First-principles data

Calculations on InAs (F$\bar{4}$3m) (fully relaxed (110)[1$\bar{1}$0] shear deformation) with r²SCAN yield a lowest phonon frequency at 38.5% shear strain (small-supercell wavevectors, translational modes excluded, negative if imaginary) of 0.56 THz.